Simulation summary

DFT (r2SCAN) run on TaNbMo (Fmm2) finished: imaginary part of the interband dielectric function at 0.5 eV = 69, imaginary part of the interband dielectric function at 0.75 eV = 40, imaginary part of the interband dielectric function at 1 eV = 29, imaginary part of the interband dielectric function at 1.25 eV = 24, imaginary part of the interband dielectric function at 1.5 eV = 22, imaginary part of the interband dielectric function at 2 eV = 23
DFT (r2SCAN) run on LaPt₃As (I4mm) finished: imaginary part of the interband dielectric function at 3 eV = 14, imaginary part of the interband dielectric function at 5 eV = 8.6
DFT (r2SCAN) run on Sc₄C₂BiSb (P-6m2) finished: imaginary part of the interband dielectric function at 3 eV = 9.6, imaginary part of the interband dielectric function at 5 eV = 8.8
DFT (r2SCAN) run on Ta₂Nb₃W₂ (C2/m) finished: imaginary part of the interband dielectric function at 3 eV = 20, imaginary part of the interband dielectric function at 5 eV = 22
DFT (r2SCAN) run on LaMn₂P₂ (I4/mmm) finished: imaginary part of the interband dielectric function at 0.5 eV = 8.2, imaginary part of the interband dielectric function at 0.75 eV = 17, imaginary part of the interband dielectric function at 1 eV = 15, imaginary part of the interband dielectric function at 1.25 eV = 16, imaginary part of the interband dielectric function at 1.5 eV = 13, imaginary part of the interband dielectric function at 2 eV = 14
DFT (r2SCAN) run on SrCaPdAu (Amm2) finished: imaginary part of the interband dielectric function at 3 eV = 6.0, imaginary part of the interband dielectric function at 5 eV = 4.2
DFT (r2SCAN) run on Li₄Tl₃Sn (I4/mmm) finished: imaginary part of the interband dielectric function at 0.5 eV = 163, imaginary part of the interband dielectric function at 0.75 eV = 147, imaginary part of the interband dielectric function at 1 eV = 38, imaginary part of the interband dielectric function at 1.25 eV = 22, imaginary part of the interband dielectric function at 1.5 eV = 14, imaginary part of the interband dielectric function at 2 eV = 5.6
DFT (r2SCAN) run on Ni2CuAl (Cmmm) finished: imaginary part of the interband dielectric function at 0.5 eV = 30, imaginary part of the interband dielectric function at 0.75 eV = 32, imaginary part of the interband dielectric function at 1 eV = 36, imaginary part of the interband dielectric function at 1.25 eV = 34, imaginary part of the interband dielectric function at 1.5 eV = 25, imaginary part of the interband dielectric function at 2 eV = 17
DFT (r2SCAN) run on TiPd₇Cu₄ (P-3m1) finished: imaginary part of the interband dielectric function at 0.5 eV = 78, imaginary part of the interband dielectric function at 0.75 eV = 51, imaginary part of the interband dielectric function at 1 eV = 42, imaginary part of the interband dielectric function at 1.25 eV = 36, imaginary part of the interband dielectric function at 1.5 eV = 42, imaginary part of the interband dielectric function at 2 eV = 27
DFT (r2SCAN) run on Sc₅RhGa₄ (P4/mmm) finished: imaginary part of the interband dielectric function at 3 eV = 15, imaginary part of the interband dielectric function at 5 eV = 9.4
DFT (r2SCAN) run on LaAuSn₂ (Immm) finished: imaginary part of the interband dielectric function at 3 eV = 17, imaginary part of the interband dielectric function at 5 eV = 6.4
DFT (r2SCAN) run on Ni6CuAl5 (Immm) finished: imaginary part of the interband dielectric function at 3 eV = 9.4, imaginary part of the interband dielectric function at 5 eV = 10
DFT (r2SCAN) run on Sr₂RhZn (Amm2) finished: imaginary part of the interband dielectric function at 3 eV = 8.7, imaginary part of the interband dielectric function at 5 eV = 2.5
DFT (r2SCAN) run on Ir₂Cu₂Zn₅ (P-1) finished: imaginary part of the interband dielectric function at 0.5 eV = 46, imaginary part of the interband dielectric function at 0.75 eV = 35, imaginary part of the interband dielectric function at 1 eV = 36, imaginary part of the interband dielectric function at 1.25 eV = 29, imaginary part of the interband dielectric function at 1.5 eV = 22, imaginary part of the interband dielectric function at 2 eV = 22
DFT (r2SCAN) run on Pd₈AgGa₂ (C2/m) finished: imaginary part of the interband dielectric function at 3 eV = 10, imaginary part of the interband dielectric function at 5 eV = 5.4
DFT (r2SCAN) run on Sr₂CuRhO₆ (I4/m) finished: imaginary part of the interband dielectric function at 0.5 eV = 17, imaginary part of the interband dielectric function at 0.75 eV = 13, imaginary part of the interband dielectric function at 1 eV = 14, imaginary part of the interband dielectric function at 1.25 eV = 10, imaginary part of the interband dielectric function at 1.5 eV = 11, imaginary part of the interband dielectric function at 2 eV = 9.2
r2SCAN+U run on BaNdMn₂O₅ (P4/mmm) finished: imaginary part of the interband dielectric function at 3 eV = 0.73, imaginary part of the interband dielectric function at 5 eV = 1.3
DFT (r2SCAN) run on TiCuZn₆ (P4/mmm) finished: imaginary part of the interband dielectric function at 3 eV = 15, imaginary part of the interband dielectric function at 5 eV = 8.5
DFT (r2SCAN) run on D023 Cu₃Zn (I4/mmm) finished: imaginary part of the interband dielectric function at 3 eV = 7.1, imaginary part of the interband dielectric function at 5 eV = 6.0
DFT (r2SCAN) run on MgNiSn₂ (Cmmm) finished: imaginary part of the interband dielectric function at 0.5 eV = 26, imaginary part of the interband dielectric function at 0.75 eV = 23, imaginary part of the interband dielectric function at 1 eV = 24, imaginary part of the interband dielectric function at 1.25 eV = 27, imaginary part of the interband dielectric function at 1.5 eV = 27, imaginary part of the interband dielectric function at 2 eV = 23
DFT (r2SCAN) run on Hf₄C₂Te (R-3m) finished: imaginary part of the interband dielectric function at 0.5 eV = 12, imaginary part of the interband dielectric function at 0.75 eV = 17, imaginary part of the interband dielectric function at 1 eV = 41, imaginary part of the interband dielectric function at 1.25 eV = 34, imaginary part of the interband dielectric function at 1.5 eV = 28, imaginary part of the interband dielectric function at 2 eV = 10
DFT (r2SCAN) run on Hf₂Pt₂Cu₂InAl (P-4m2) finished: imaginary part of the interband dielectric function at 3 eV = 14, imaginary part of the interband dielectric function at 5 eV = 13
DFT (r2SCAN) run on LaPt₃ (R-3m) finished: imaginary part of the interband dielectric function at 3 eV = 15, imaginary part of the interband dielectric function at 5 eV = 8.3
DFT (r2SCAN) run on NbRu₂Au (P4/mmm) finished: imaginary part of the interband dielectric function at 3 eV = 32, imaginary part of the interband dielectric function at 5 eV = 7.8
DFT (r2SCAN) run on MgAg₂Au₂ (C2/m) finished: imaginary part of the interband dielectric function at 3 eV = 4.9, imaginary part of the interband dielectric function at 5 eV = 3.9
DFT (r2SCAN) run on ScPdSn (P-62c) finished: imaginary part of the interband dielectric function at 3 eV = 16, imaginary part of the interband dielectric function at 5 eV = 9.1
DFT (r2SCAN) run on Ti5C4O (R-3m) finished: imaginary part of the interband dielectric function at 0.5 eV = 37, imaginary part of the interband dielectric function at 0.75 eV = 17, imaginary part of the interband dielectric function at 1 eV = 13, imaginary part of the interband dielectric function at 1.25 eV = 11, imaginary part of the interband dielectric function at 1.5 eV = 7.9, imaginary part of the interband dielectric function at 2 eV = 10
DFT (r2SCAN) run on Y2AuGe (Amm2) finished: imaginary part of the interband dielectric function at 3 eV = 8.3, imaginary part of the interband dielectric function at 5 eV = 10
r2SCAN+rVV10 run on Ca3Bi2Sb (P63/mcm) finished: imaginary part of the interband dielectric function at 0.5 eV = 0.31, imaginary part of the interband dielectric function at 0.75 eV = 0.13, imaginary part of the interband dielectric function at 1 eV = 0.15, imaginary part of the interband dielectric function at 1.25 eV = 0.17, imaginary part of the interband dielectric function at 1.5 eV = 0.18, imaginary part of the interband dielectric function at 2 eV = 0.55
DFT (r2SCAN) run on ThAu2Si2 (I4/mmm) finished: imaginary part of the interband dielectric function at 0.5 eV = 26, imaginary part of the interband dielectric function at 0.75 eV = 26, imaginary part of the interband dielectric function at 1 eV = 32, imaginary part of the interband dielectric function at 1.25 eV = 25, imaginary part of the interband dielectric function at 1.5 eV = 21, imaginary part of the interband dielectric function at 2 eV = 23
r2SCAN+rVV10 run on TiGeTe (P4/nmm) finished: imaginary part of the interband dielectric function at 3 eV = 17, imaginary part of the interband dielectric function at 5 eV = 9.4
DFT (r2SCAN) run on LaMg₃Pd₂ (P6/mmm) finished: imaginary part of the interband dielectric function at 0.5 eV = 91, imaginary part of the interband dielectric function at 0.75 eV = 51, imaginary part of the interband dielectric function at 1 eV = 35, imaginary part of the interband dielectric function at 1.25 eV = 28, imaginary part of the interband dielectric function at 1.5 eV = 18, imaginary part of the interband dielectric function at 2 eV = 8.6